Simulation summary

* Na4MgSi2Se6 (C2), In substituting for Si, 1 in 4: mBJ net spin moment of the cell 1 μB, largest spin moment on one atom 0.112 μB
* Ni-In compound Ni3In2 (P6_3/mmc, No. 194): MACE-MPA-0 (machine-learned potential) bulk modulus 95 GPa
* Y-Rh-Pt compound YRh2Pt (C2/m, No. 12), neutral Pt vacancy (site 2 of 2), 36-atom simulation cell: rev-vdW-DF2 density of states within about 0.4 eV of the Fermi level 0.761 states/eV per atom
* PdIn (P213), (001) surface, 5.2 Å film: TM work function 4.44 eV